Computed values

Compound; Symmetry; Functional; Result
Yb5Ag3; I4/mcm; r2SCAN meta-GGA; "imaginary part of the dielectric constant due to interband transitions at 0.5 eV 93; imaginary part of the dielectric constant due to interband transitions at 0.75 eV 59; imaginary part of the dielectric constant due to interband transitions at 1 eV 42; imaginary part of the dielectric constant due to interband transitions at 1.25 eV 29; imaginary part of the dielectric constant due to interband transitions at 1.5 eV 23; imaginary part of the dielectric constant due to interband transitions at 2 eV 13"
ordered CsI0.625Br0.375; R-3m; r2SCAN+rVV10; "shortest Cs–Br distance 3.66 angstrom; shortest Cs–I distance 3.76 angstrom"